reaction [Y(C2H6O7P2)(H2O)7]⁺ ⇌ [Y(C2H5O7P2)(H2O)6] + H2O + H⁺ in aqueous solution, ligand, in any protonation state: 1-hydroxyethane-1,1-diphosphonate by ωB97M-V/C-PCM//B3LYP-D4 with no outer waters and a literature proton hydration energy (remark: the same calculation in ωB97M-V/SMD missed its lab check) -> pKa at 25 °C 5.1
Y substituted at the Ta position in non-crystalline Ni50Ta50, mean of the per-site values by r²SCAN (remark: a learned potential made the glass) -> Bader charge of Y 1.30 e, Bader volume of Y 13.2 Å³, magnetic moment of Y 0 μB, distance from Y to its nearest atom 2.59 Å